Computed values

Within rev-vdW-DF2, an ordered monolayer of the phosphonic acid C18H39O3P (R-PO(OH)2 → RPO3H* + H*, R = octadecyl, H* on a surface anion) on bare TiO$_2$(110) in the rutile structure (5.23 molecules/nm², 2 per cell) (remark: this kind of calculation missed its lab check; sensitive to the slab's thickness; such tilts were far too large; not every molecule is bonded to the surface; protons moved, so the layer isn't quite the equation's product) is found to have a mean θ$_{tilt}$ (tail axis to surface normal) of 25 degrees.
the solvated intermediate in oxidation of the Si-Ge bond of cluster Si(GeH$_3$)(OH)$_2$-GeH$_3$ (SiGe model) by HO$_2$⁻ in aqueous solution (4 further explicit waters, etchant at 1 mol/L, multistep oxidation; at this point: adduct) was studied in ωB97M-V/SMD//B3LYP-D4, where its WBI of the Si–Ge bond to the leaving group equals 0.80, its charge of the central Si in Knizia's intrinsic atomic orbital scheme equals 1.28 e and its leaving-germanium IAO charge equals 0.10 e.